At the r²SCAN level, Sr2Cd2As3 (C2/m) shows a hole mass (harmonic mean over directions) of 0.304 m_e.

According to PET-OMat-S (machine-learned potential), SrCaNI (R3m) (remark: without LO-TO splitting) has a highest zone-center phonon frequency of 350 cm-1.

At the TASK level, KZnAs (P63/mmc) (on the lattice of RbZnAs) shows a computed band gap of 1.41 eV.

According to r²SCAN, PtIrSr2Si2 (#115) (+1.8% [100]/[001] shear strain) has a mean distance to the nearest neighbour of 2.680 Å, a shortest distance from Sr to its first shell of neighbours of 3.193 Å and a longest distance from Sr to its first shell of neighbours of 3.450 Å.